Calculated properties

calcium cobalt germanide (CaCo2Ge2) (I4/mmm, #139) / derived from the RPA on formation and cohesion (on PBEsol's orbitals) / formation energy per calcium atom in the random phase approximation: -2.20 eV